Within r²SCAN, fcc Co is found to have a total magnetic moment per atom of 1.82 μB per atom. As measured, it has a saturation moment per atom of 1.7 μB (close-packed cubic).